Calculated properties

Formula	Case	Method	Remark	Favored charge state at E_F = E_V of monoclinic ZrO2 [e]	Lowest-energy charge state with E_F at the CBM of monoclinic ZrO2 [e]
an O vacancy near the interface of monoclinic ZrO2(001) on amorphous SiO2	4.6 Å into the amorphous SiO2 from interface 2, at a site bonded to 2 Si	TASK	one site in one model; shallow levels aren't counted	2	0.00